DFT results

* bare W(110) slab, surface W atom (bonded to 10 W, and to Cl and Sn of the adsorbate; 0.1 Å above the adsorbate-free surface's top heavy atom; one of 2 alike) beside reacted SnCl4 (split into Sn (on W) and 4 × Cl (on W)), coverage = 0.88/nm2: r2SCAN ΔSCF on r2SCAN+rVV10 geometries (remark: its lab check passed, but had no case like this; other products may be lower) core-level W 4f7/2 binding energy (from the Fermi level, calibrated to one measured line) 31.22 eV, core-level W 4f7/2 binding-energy shift (relative to the substrate's own line) -0.17 eV, initial-state part of the W 4f7/2 shift (relative to the substrate's own line) -0.06 eV, final-state (screening) part of the W 4f7/2 shift (relative to the substrate's own line) -0.11 eV
* bare (-111) surface of monoclinic ZrO2, W atom (bonded to 6 F, and to O of the surface) of intact adsorbed WF6, coverage = 0.75/nm2: r2SCAN ΔSCF on r2SCAN+rVV10 geometries (remark: its lab check passed, but had no case like this; its calibration, in a metal, may not carry over; at best metastable, as a reacted form is lower; less sure, as electrons probably drifted into a level that the hole pulls down; functionals disagree widely; less sure for a transition metal in a compound) core-level W 4f7/2 binding energy (from the vacuum level of the adsorbate-free surface, calibrated to one measured line) 42.68 eV